DFT results

A configurationally random alloy of FePd1−xNix (x = 0.5) (P4/mmm) was studied in DFT-r2SCAN, where its volume equals 12.5 Å³/atom.
A dysprosium-on-strontium antisite defect in double perovskite Sr2DyNbO6 was studied in r2SCAN with HSE06 band edges (remark: further charges may be stable), where its zero phonon line (hole capture at charge 0) equals 4.25 eV, its relaxation energy (hole capture at charge 0) equals 0.93 eV, its mean phonon energy (hole capture at charge 0) equals 77 meV, its lower bound on the Huang Rhys factor (hole capture at charge 0) equals 12.2, its classical barrier to nonradiative capture (hole capture at charge 0) equals 2.96 eV and its emission peak if radiative (hole capture at charge 0) equals 3.32 eV.
Magnesium replacing lithium in CsLiHgTe2 (I-4m2) (optimal growth conditions for forming the defect) was studied in r2SCAN+rVV10 with HSE06 band edges, where its formation energy with Fermi level at valence band top (charge +1) equals -0.73 eV, its formation energy with Fermi level at valence band top (charge 0) equals 0.76 eV and its formation energy with Fermi level at valence band top (charge -1) equals 2.75 eV.
Within DFT-r2SCAN, the (101) Mn2Au surface (I4/mmm) (terminated by Mn over Au) is found to have a surface energy of 1.71 J/m2.